Computed values

With r²SCAN, we obtain for PdAuIn (#107) (-2.25% uniaxial strain along [001]) a lattice parameter along the a axis of 3.510 angstrom, a lattice parameter c of 8.633 angstrom, a crystal density of 13.06 g/cm³, an average nearest-neighbor distance of 2.840 angstrom, a minimum distance from Au to its nearest neighbors of 2.842 angstrom and a maximum first-shell Au–neighbour separation r_max of 2.887 angstrom. Calculations on VRuFe2 (P4/mmm) with PET-OMat-S (machine-learned potential) yield a formation enthalpy of -0.05 eV per atom. Calculations on PdNi2Sn (#123) with PET-OMat-S (machine-learned potential) yield an average volume per atom of 14.2 Å³ per atom. With r2SCAN+SOC, we obtain for Mg2InN (#166) a formation enthalpy of -0.57 eV per atom. With BEEF-vdW, we obtain for Rb2TaBr6 (#225) (remark: without LO-TO splitting) a highest-frequency Γ mode without LO–TO splitting of 200 1/cm. With GGA-PBEsol, we obtain for Fe (Fm-3m) (+1% uniaxial strain along [111]) a density of states within about 0.2 eV of the Fermi energy of 1.647 states/eV per atom, a Fermi-surface average of v_F of 3.741 10⁵ m/s, a spin polarisation in the vicinity of the Fermi level of -8.72 % and a uniaxial tensile stress (negative in compression) of 5.845 GPa. Calculations on Ta4IrCu3 (Pmmm) (+2.25% uniaxial strain along [010], other dimensions held) with SG4 yield a density of states within about 0.2 eV of the Fermi energy of 0.759 states/eV per atom, an E(ε) − E(0) of 5.741 meV/atom and a uniaxial tensile stress (negative in compression) of 5.704 GPa. With MACE-MPA-0 (machine-learned potential), we obtain for In4GeS3 (#139) an arithmetic mean of the Voigt and Reuss shear moduli of 26.63 GPa, a Hill-averaged Young's modulus of 70.11 GPa, an elastic stiffness coefficient c11 of 112.4 GPa, an elastic stiffness coefficient c12 of 35.62 GPa, an elastic stiffness coefficient c13 of 38.79 GPa and an elastic stiffness coefficient c33 of 121.7 GPa. Calculations on ordered Ge0.875Si0.125 (#215) with r²SCAN yield an average volume per atom of 22.4 Å³ per atom. With PET-OMat-S+D3(BJ) (machine-learned potential), we obtain for RuBi4Br2 (#87) (+2% biaxial strain in the (110) plane) (remark: doubtful: the cells may differ in a second way, such as a distortion that only some of them made, so their differences needn't come from the stated change) an average volume per atom of 30.4 Å³ per atom. With PBEsol+D3(BJ), we obtain for Sb2Se2Te (R3m) (+1.5% shear strain between [11-20] and [1-100]) an E(ε) − E(0) of 0.709 meV/atom and a stress in shear of 0.563 GPa. With HSE12s, we obtain for Ti4NbW3Cu4 (Amm2) a density of states within about 0.4 eV of the Fermi energy of 0.540 states/eV per atom. With PET-OMat-S (machine-learned potential), we obtain for MgCr3VSe8 (R3m) a lowest optical-branch frequency at the BZ center (negative for an imaginary mode) of 75.96 1/cm. With LDA, we obtain for Pb4HgSeTe4 (#107) a formation enthalpy of -0.30 eV per atom. With revTPSS, we obtain for Ti3N2 (R-3c) (on the lattice of Zr3N2) a density of states within about 0.2 eV of the Fermi energy of 0.613 states/eV per atom. Calculations on Mg3Y4Sn (#166) (-1.6% uniaxial strain along [11-20]) with HSE yield a calculated band gap of 0.00 eV.